compound & case & functional & remark & E$_{seg}$ vs. substitutional solute in bulk WSi$_{2}$ (E$_{seg}$ < 0: segregation favored) [eV] \\
\hline
chlorine substituting for silicon at the (211) twin boundary in C11b WSi$_{2}$ & solute swapped for a Si atom 2.0 Å from the plane of the boundary, one per 0.85 nm² of boundary area & r2SCAN meta-GGA & not checked against measurements & -0.15 \\